Simulation summary

amorphous SiO2 slab terminated with OH at an areal density of 4.1 nm⁻², etch step (*O)SiF3 + PF5(g) → *OPF4 + SiF4(g) (PF5 breaking the last Si-O back bond; once the site has reacted with 2 HF), scission of the 1.60 Å bond at the Si with starting bonds Si-F 1.56, 1.57, 1.57 Å and Si-O 1.60 Å, in-plane cell area 1.45 nm²
functional: HSE06-D3(BJ)//r2SCAN+rVV10
remark: one patch of a glass that a learned potential made; one site of one small amorphous model; the surface is metastable, as it has a lower form
bottom of the slab's unoccupied states relative to vacuum at the end of the step, with any evolved gas removed: -1.45 eV

H-terminated Si(110) (one H per surface Si atom), etch step (*Si)(*SiH)2SiH + CF3(g) → (*Si)(*SiH)2Si• + CHF3(g) (CF3• taking H), supercell cross-section 1.25 nm²
functional: HSE06-D3(BJ)//r2SCAN+rVV10
remark: its k-points omit Γ, so the gap may be too wide
bottom of the slab's unoccupied states relative to vacuum at the end of the step, with any evolved gas removed: -3.71 eV

H-terminated Ge(110) (one H per surface Ge atom), etch step (*Ge)(*GeH)2GeH + H2O(g) + H2O(g) → (*Ge)(*GeH)GeH(OH) + *GeH2 + H2O(g) (H2O breaking the Ge-Ge chain bond, with a second H2O as the proton's relay), supercell cross-section 1.36 nm²
functional: HSE06-D3(BJ)//r2SCAN+rVV10
remark: its k-points omit Γ, so the gap may be too wide
bottom of the slab's unoccupied states relative to vacuum at the end of the step, with any evolved gas removed: -2.90 eV